HSE12s run on hexagonal W4NiGaC2 in P-6m2, #187 finished: mean atomic volume = 12.7 Å³/atom